Calculations on AgGaS3Zn (Cm) with HSE06 hybrid DFT (remark: doubtful) yield a mh* (harmonic average over directions) of 1.074 mₑ. With r2SCAN meta-GGA, we obtain for NpS2 (P4/nmm) a calculated Eg of 0.0 eV. With PBE0, we obtain for HfO7Sr3Ti (I4mm) (+2.25% equibiaxial strain in (110)) a calculated lowest direct band-gap energy E_dir of 4.232 eV. Calculations on BiSbSe3 (P21/m) with r2SCAN meta-GGA yield an atomic volume of 31 Å3/atom. With PET-OMat-S (machine-learned potential), we obtain for BaN3Ru (Pmc21) a lowest zone-center optical phonon frequency (negative if imaginary) of 44.17 cm-1. With DFT (PBEsol), we obtain for In2Ti2Al3Sb7 (R3m) an atomic volume of 29 Å3/atom. Calculations on Ca3NSb2Sc (Immm) (ε_[010] = +1%, uniaxial) with BEEF-vdW yield an atomic volume of 25 Å3/atom. With r2SCAN+rVV10, we obtain for Cr10ReW (P-1) (+1% equibiaxial strain in (001)) a DOS within ~0.4 eV of EF of 0.761 states/eV per atom, a strain energy per atom of 3.936 meV atom⁻¹ and an avg. in-plane stress (+ = tension) of 5.234 GPa.